Calculated properties

Q: What does r2SCAN meta-GGA give for Y₆GeS₄ (space group Cmcm)?
A: The permittivity at 633 nm (ε1) is -4.4 and the permittivity at 633 nm (ε2) is 7.7.

Task: estimate the r²SCAN+rVV10 result for Rb2AgBr2Cl2 (space group Pmm2).
Answer: electron density of states mass 12 m_e, effective density of conduction states at 300 K 1.1e+21 per cm³, distance to the next conduction band of its spin 2.88 eV, hole mass 3.6 m_e, hole density of states mass 8.3 m_e and effective density of valence states at 300 K 6e+20 per cm³

Q: What does r2SCAN meta-GGA give for Sc₁₁Ag₄In₉ (space group Cmmm)?
A: The magnetic moment is 0.02 μB/atom.

Task: estimate the r2SCAN meta-GGA result for Mg₂Au₂Bi (space group P4/mbm).
Answer: unscreened plasma energy of free electrons 7.10 eV, least unscreened plasma energy over polarisations 6.29 eV, lowest plasmon 10.68 eV, plasmonic quality −ε1/ε2 at 633 nm 0.30, sunlight absorbed by an opaque piece 24 % and daylight through a 10 nm film 15 %

Q: What does HSE06 hybrid DFT give for Ca13Sc6F43 (space group R3)?
A: The calculated band gap is 0.46 eV.

Q: What does r2SCAN meta-GGA give for LaRh₂Ge₂ (space group P4/nmm)?
A: The volume is 18.6 Å³/atom.

Q: What does r2SCAN meta-GGA give for La₃Cu₂Ag₂ (space group C2/m)?
A: The states at the Fermi level is 0.65 per eV per atom.

Task: estimate the r2SCAN meta-GGA result for Nb₄ZnInC₂ (space group P-6m2).
Answer: volume 15.2 Å³/atom

Task: estimate the r²SCAN+rVV10 result for AgTeSe2 (space group P4/mmm).
Answer: shear modulus 20.5 GPa, Young's modulus 56.1 GPa, Poisson ratio 0.37, density 6.97 g/cm³, hydrostatic bulk modulus 72.4 GPa and universal anisotropy index 2.5

Q: What does r2SCAN meta-GGA give for Sr₄MgZn (space group P4/mmm)?
A: The mean Bader charge (Sr) is 0.93 e, the mean Bader charge (Mg) is -1.82 e and the mean Bader charge (Zn) is -1.89 e.

Task: estimate the r²SCAN+U result for CaMnSnO₄ (space group Imma).
Answer: gap slope with pressure -1.9 meV/GPa, calculated gap slope with log volume 0.25 eV, calculated least direct gap slope with log volume 0.25 eV, log moment slope with log volume 0.07 and hydrostatic bulk modulus 129 GPa

Q: What does r²SCAN+U shifted to the HSE06 gap give for CeZr₂F₁₁ (space group Ibam)?
A: The refractive index at long wavelengths is 1.49, the electronic permittivity is 2.22, the refractive index at 589 nm is 1.50, the birefringence at long wavelengths is 0.012, the birefringence at 589 nm is 0.013 and the Abbe number is 82.

Task: estimate the r²SCAN+rVV10 result for La3PtSe2 (space group Immm).
Answer: field gradient Vzz (Se) -0.74 ×10²¹ V/m² and field gradient's asymmetry (Se) 0.98

Task: estimate the r2SCAN meta-GGA result for Na5AmNbP4 (space group Cc).
Answer: nearest neighbours (Nb–P) 2.38 Å, nearest neighbours (Na–P) 2.84 Å and nearest neighbours (Am–P) 2.89 Å

Q: What does r²SCAN+rVV10 shifted to the HSE06 gap give for MoTe2 (space group P-6m2)?
A: The calculated onset above band gap is 0.06 eV, the onset of direct absorption at 10 per μm is 1.56 eV and the efficiency of an ideal solar cell 0.5 μm thick by direct absorption is 30.5 %.

Q: What does r²SCAN+rVV10 shifted to the HSE06 gap give for C16H36N4NiO4P2S4 (space group P-1)?
A: The onset of direct absorption at 1 per μm is 4.47 eV, the calculated onset above band gap is 1.08 eV, the onset of direct absorption at 10 per μm is 5.01 eV, the direct absorption at 589 nm is 0.00 per μm and the efficiency of an ideal solar cell 0.5 μm thick by direct absorption is 0.1 %.